compound	symmetry	theory	formation energy per atom [eV per atom]
Hf3Ru2RhSn3	P-62m	r²SCAN	-0.64
K2SrO2	Ibam	HSE06	-1.60
GaSiP	Cm	HSE06	-0.23
inverse Heusler Fe2NiSi	-	r²SCAN	-0.30
KNaSe2S	P21	r2SCAN+rVV10	-0.87
Pt2In3Ga	P42/mcm	r2SCAN+rVV10	-0.57
YPd2As2	I4/mmm	r²SCAN	-0.84
Ra2PbO4	I4/mmm	HSE06	-1.89
Li2NiSi	P4/nmm	r²SCAN	-0.37
Cu2ZrBr6	R-3	r2SCAN+rVV10	-1.01
CaTi3N4	C2/m	r²SCAN	-1.73
CuSi2BAs4	I-4	r²SCAN	-0.04